Q: What does PBEsol give for the (21-31) twin boundary in hcp Ti (remark: not checked against measurements; may depend on the cell's size; the boundary is a wide layer)?
A: The work of separation is 3.86 J/m².

Task: estimate the PBEsol result for (11-25)/(11-25) symmetric tilt interface with common [1-100] axis between two grains of hcp Zr (remark: not checked against measurements; the work of separation may be too high; may not be converged; may depend on the cell's size; the boundary is a wide layer).
Answer: work of separation 3.32 J/m²